Calculated properties

Q: What does r²SCAN give for the (103) surface of LaIr2Ga2 [I4/mmm] (Ir termination above Ga)?
A: The outward shift δz of outer Ir atoms with respect to mid-slab is -0.40 Å.

Task: estimate the r²SCAN result for the (10-10) surface of ZrPt3Al2 [P6_3/mmc] (half a plane of ZrPt termination above PtAl).
Answer: electron work function 4.0 eV